Cd₅ZnTe₆ [R3], Se_Te (site 3 of 4), 1/12 substitution
functional: MACE-MPA-0+D3(BJ) (machine-learned potential)
substitution energy: -0.46 eV

NaScP₂S₆ [Fdd2], Bi_S (site 2 of 3), 1/24 substitution
functional: hybrid DFT (HSE06)
substitution energy: 2.61 eV

Ag2SnSe3 [Fdd2], Mn substituting for Ag (site 1 of 3), 1 in 8
functional: DFT (PBEsol)
substitution energy: 0.18 eV

Cu3Au-type Pd₃Sn, Sb_Pd, 1/24 substitution
functional: r²SCAN+rVV10
substitution energy: 1.53 eV

CaZrMn₄Si₄ [P4/mmm], Sc_Zr, 1/4 substitution
functional: DFT (r2SCAN)
substitution energy: 0.21 eV

CaZnIn [P31m], Ga_Zn, 1/9 substitution
functional: r²SCAN+rVV10
substitution energy: -0.37 eV

palmierite-type Ba₃V₂O₈, Zr_V, 1/4 substitution
functional: DFT (PBEsol)
substitution energy: 2.11 eV

MnFeCo₂Ni₄ [P4mm], Ag_Ni (next to 4 Co, 4 Fe and 4 Ni), 1/16 substitution
functional: DFT (PBEsol)
substitution energy: 1.44 eV